Calculated properties

clean Mo(110), surface Mo atom (bonded to 10 Mo, and to Cl of the adsorbate; level with the adsorbate-free surface's top heavy atom; one of 2 alike) beside reacted MoO2Cl2 (split into ClMo (on Mo), 2 × O (on Mo) and Cl (on Mo)), surface coverage 0.89 nm⁻²
functional: r2SCAN+rVV10
remark: other products may be lower
shortest bond length Mo-Mo: 2.60 Å
longest bond length Mo-Mo: 3.19 Å
bond length Mo-Cl (to the adsorbate): 2.57 Å